[r²SCAN] MoCr4Ir in F-43m: formation enthalpy = 0.15 eV/atom
[HSE] C17H15ClCuN2O2 in P-1: computed VBM–CBM gap = 2.83 eV
[r²SCAN with spin–orbit coupling] triclinic C10H12O3 in P-1, no. 2: hole-band spin splitting = 0.00 meV, coefficient α of the SOC-induced valence-band spin splitting = 0.00 eV Å, SOC-induced conduction-band spin splitting = 0.00 meV, coefficient α of the linear-in-k spin splitting in the conduction band = 0.00 eV Å
[r²SCAN] Zr2MnFe in P4/mmm: interband imaginary permittivity ε″ at 3 eV = 15, interband imaginary permittivity ε″ at 5 eV = 11